HSE06 hybrid DFT predicts that Sn₂Sb₂Te₂Se₃ [Cm, No. 8] has a volume of 30.5 Å³/atom. rVV10 predicts that BiSnSbTe4 [R3m] has a volume of 34.8 Å³/atom. DFT-LDA predicts that ZrSSe [P21/m] (+1.5% biaxial strain in the (100) plane) has a lowest optical phonon at the zone centre (negative if imaginary) of 67.16 cm⁻¹. DFT (PBEsol) predicts that La6As3P [Cm] has a lowest optical phonon at the zone centre (negative if imaginary) of 62.10 cm⁻¹. DFT-LDA predicts that Na₂TaBiO₆ [R3, No. 146] has a theoretical smallest direct gap of 1.790 eV. DFT (PBEsol) predicts that VAg₂ [P6/mmm, No. 191] (remark: not the ground state; doubtful) has a resistivity times mean free path, ρλ (mean over directions) of 18.64 10⁻¹⁶ Ω m², a resistivity times mean free path, ρλ (in the basal plane) of 35.13 10⁻¹⁶ Ω m², a resistivity times mean free path, ρλ (along c) of 9.611 10⁻¹⁶ Ω m², a Poisson's ratio (Hill average) of 0.344, a longitudinal speed of sound in a polycrystal of 4.823 km/s and a transverse speed of sound in a polycrystal of 2.351 km/s. sX-LDA predicts that AlS [P63/mmc] (on the lattice of GaS) (remark: without LO-TO splitting) has a highest zone-center phonon frequency of 506 cm-1. BLYP predicts that Sr₂Sc₃InO₈ [Cm, No. 8] (remark: doubtful: it includes the strain energy of another functional's geometry) has an energy of mixing from SrSc2O4 and SrIn2O4 in the Cmcm structure of 9.224 meV/atom.